Computed values

crystal; space group; case; functional; remark; result
Al₂AgAu; P4/mmm, tetragonal; -; PET-OMat-S (machine-learned potential); without LO-TO splitting; top optical phonon 312 cm⁻¹
KPS2; P-3m1; -; M11-L; -; mean electron mass 0.24 electron masses
Cd₄HgSeTe₄; R3m, rhombohedral; -0.75% biaxial strain in the (0001) plane; SevenNet-l3i5 (machine-learned potential); without LO-TO splitting; top optical phonon 166 cm⁻¹
CdNaKS₂; P2/c, monoclinic; -; HSE06; -; calculated smallest direct gap 2.717 eV